Calculated properties

HSE06 predicts that a complex of one oxygen vacancy and one added hydrogen atom near the boundary between an amorphous Al2O3 film and bixbyite-phase In2O3(001) (distance to interface 1: 2.4 Å, bixbyite In2O3 side) (remark: one site in one model; the passivant doesn't stay bonded at the defect; its depth differs with its charge; not checked against measurements) has a binding energy (positive if bound) relative to interstitial H 7.3 Å into the bixbyite In2O3 (Fermi level at the VBM of bixbyite In2O3) of -0.02 eV and a binding energy (positive if bound) relative to interstitial H 7.3 Å into the bixbyite In2O3 (Fermi level at mid-gap of bixbyite In2O3) of -0.02 eV.